Calculated properties

formula  space group  system  functional  remark  result
rhombohedral rhodium aluminide  R-3m, no. 166  -  TM  -  D(E) averaged from about 0.4 eV below to about 0.4 eV above E_F 0.338 states/eV per atom
monoclinic Al₂B₂N₂SbAs  Cm, no. 8  -  PET-OMat-S (machine-learned potential)  -  lowest zone-centre optic mode frequency (negative when imaginary) 101.7 cm^-1
tetragonal SrLaZr₂O₆  I-42m, no. 121  -  MACE-MPA-0 (machine-learned potential)  -  cell volume per atom 14.3 Å³ per atom
cubic NiCu₄Sn  F-43m, no. 216  -  DFT (PBEsol)  -  D(E) averaged from about 0.2 eV below to about 0.2 eV above E_F 0.583 states/eV per atom
TiNbGe2Si2  F222  -  PET-MAD-S 1.6 (machine-learned potential)  -  cell volume per atom 15.1 Å³ per atom
CaAu2Se2  P-3m1  -  DFT (PBEsol)  -  lowest zone-centre optic mode frequency (negative when imaginary) -53.04 cm^-1
orthorhombic CaPbTi₂O₆  Pmm2, no. 25  -  DFT (PBEsol)  -  VRH shear modulus G 38.84 GPa; Young's modulus E in the Hill approximation 98.59 GPa; ν (Hill average) 0.269; longitudinal acoustic velocity (polycrystalline average) 4.622 km s⁻¹; transverse sound velocity v_t of the polycrystalline aggregate 2.597 km s⁻¹
hexagonal LaPdSi  P-6m2, no. 187  -  hybrid DFT (HSE06)  -  bulk modulus 95 GPa
hexagonal Ni₂AgSn  P6₃/mmc, no. 194  -  hybrid DFT (HSE06)  -  lowest zone-centre optic mode frequency (negative when imaginary) 69.61 cm^-1
orthorhombic GeSn₅C₂  Pmm2, no. 25  -  DFT (r2SCAN)  -  lowest zone-centre optic mode frequency (negative when imaginary) 21.01 cm^-1
orthorhombic palladium diantimonide  Pnnm, no. 58  under uniaxial strain of +2.4% in the [010] direction, other dimensions fixed  DFT (PBEsol)  -  D(E) averaged from about 0.2 eV below to about 0.2 eV above E_F 0.401 states/eV per atom; energy relative to the unstrained structure 7.407 meV/atom; longitudinal stress in uniaxial tension (+) or compression (−) 4.078 GPa
ZrHf2SSe5  P3m1  -0.5% uniaxial strain along [11-20]  r²SCAN+rVV10  -  cell volume per atom 24.8 Å³ per atom
OsSb2  Pnnm  -  DFT (LDA)  -  calculated minimum vertical band gap 0.712 eV
tetragonal Cs₂K₂Mg₄Sb₃As  I4mm, no. 107  -  DFT (PBEsol)  -  longitudinal acoustic velocity (polycrystalline average) 3.131 km s⁻¹; transverse sound velocity v_t of the polycrystalline aggregate 1.816 km s⁻¹; Θ_D (elastic) 187.9 K
Mg3CaO4  Cmmm  -  DFT (PBEsol)  -  cell volume per atom 10.5 Å³ per atom
tetragonal Sc₂S  P4/nmm, no. 129  -  DFT (r2SCAN)  -  a-axis lattice constant 3.662 Å; lattice constant c 9.176 Å; mass density 3.292 g/cm³; average nearest-neighbor distance 2.546 Å
NaIn2GaI4  P2/m  -0.75% uniaxial strain along [001]  TM  doubtful: the differences between the cells may be largely numerical noise or rounding  energy relative to the unstrained structure 0.030 meV/atom; longitudinal stress in uniaxial tension (+) or compression (−) -0.100 GPa
LaLuCu2O2Se2  P4mm  +2% biaxial strain in the (100) plane  DFT (PBEsol)  -  lowest zone-centre optic mode frequency (negative when imaginary) 43.71 cm^-1
orthorhombic Sc₄NS₃  Cmmm, no. 65  at the lattice parameters of Sc₄BS₃  DFT (r2SCAN)  -  D(E) averaged from about 0.2 eV below to about 0.2 eV above E_F 0.402 states/eV per atom
cubic Ba₄Zr₃PbO₁₂  Im-3m, no. 229  under uniaxial strain of +1.6% in the [111] direction, other dimensions fixed  DFT (PBEsol)  -  energy relative to the unstrained structure 2.961 meV/atom; longitudinal stress in uniaxial tension (+) or compression (−) 3.944 GPa
tetragonal Ta₂Pb  I4/mmm, no. 139  (110) plane strained biaxially by -3.6%  MACE-MPA-0 (machine-learned potential)  -  energy relative to the unstrained structure 64.40 meV/atom; average in-plane stress (tensile positive) -16.63 GPa
Sc4Ga5Si3  Cm  -  hybrid DFT (HSE06)  -  D(E) averaged from about 0.4 eV below to about 0.4 eV above E_F 0.412 states/eV per atom; highest phonon frequency at q = 0 for the cell used in the calculation 324.9 cm^-1
triclinic Zn₂CdHg₃O₆  P1, no. 1  -  DFT (PBEsol)  -  cell volume per atom 15.0 Å³ per atom
monoclinic HfTi₃O₈  P2/m, no. 10  -  optB86b-vdW  doubtful: it includes the strain energy of another functional's geometry  formation enthalpy -3.38 eV per atom
triclinic H₂AlI₅  P1, no. 1  -  r²SCAN+D3(BJ)  -  formation enthalpy -0.59 eV per atom
cubic Y₃GaN  Pm-3m, no. 221  -  optB86b-vdW  -  D(E) averaged from about 0.4 eV below to about 0.4 eV above E_F 0.377 states/eV per atom
trigonal TiNb₄CN₄  P3m1, no. 156  -  MACE-MPA-0 (machine-learned potential)  -  cell volume per atom 10.9 Å³ per atom
tetragonal CuHg₂GaS₄  I-4, no. 82  -  PET-OMAD-S (machine-learned potential)  without LO-TO splitting  top zone-centre optical mode 333 cm^-1
monoclinic Cu₂TaNbO₆  C2/m, no. 12  -  r²SCAN+D3(BJ)  -  mixing energy relative to CuNbO₃ and CuTaO₃ in the C2/m structure 3.346 meV/atom
rhombohedral CsRbPtH₂  R3m, no. 160  -  hybrid DFT (HSE06)  -  calculated minimum vertical band gap 3.298 eV
In3AlPSb3  Amm2  on the lattice of In3AlAsSb3  PET-MAD-S 1.6 (machine-learned potential)  without LO-TO splitting  top zone-centre optical mode 309 cm^-1
Mg2Cd2Hg2TeS5  C2  -3% uniaxial strain along [010]  hybrid DFT (HSE06)  -  a-axis lattice constant 6.041 Å; b 17.12 Å; lattice constant c 6.039 Å; mass density 5.117 g/cm³; average nearest-neighbor distance 2.528 Å; smallest first-neighbour distance of cadmium 2.526 Å